Calculated properties

crystal; space group; system; method; γ_surf [J/m^2]
Ge2Nb9S6 (21-30) surface; P-62m; -; DFT (r2SCAN); 1.2
Rh2Ru2SrCsAs4 (001) surface; P-4m2; another cut; DFT (r2SCAN); 0.6
Ru2V2Ti (114) surface; I4/mmm; -; DFT (r2SCAN); 3.0
CaPt2Sn3; Pn-3m; (221) surface; DFT-PBEsol; 0.9
SnSr2O (130) surface; Cmcm; -; DFT (r2SCAN); 0.7
HfCuSi; Pnma; (210) surface; DFT (r2SCAN); 1.8
AlRe2Mo (221) surface; Fm-3m; -; DFT (r2SCAN); 3.0
Rh2ZrMg (110) surface; Fm-3m; -; DFT-PBEsol; 1.9